When calcium gold silicide (Ca8Au3Si12) [#65] is calculated with DFT (r2SCAN), the enthalpy of formation is -0.6 eV per atom.

When CuGa3P2Se2 [P-4m2] is calculated with DFT (r2SCAN), the calculated density is 4.87 g/cm³, the formation energy with respect to competing phases is 8 meV atom⁻¹ and the cohesive energy (E_coh) is 3.57 eV per atom.